Simulation summary

compound  system  functional  remark  shortest Ir–F bond length, q = +1 [Å]  Ir off-site displacement, q = +1 [Å]  shortest Ir–F bond length, q = 0 [Å]  Ir off-site displacement, q = 0 [Å]  shortest Ir–F bond length, q = -1 [Å]  Ir off-site displacement, q = -1 [Å]
rhombohedral aluminium trifluoride  Ir replacing Al (Ir_Al)  DD-RSH-CAM  this charge state isn't settled  1.88  0.00  1.95  0.00  2.00  0.01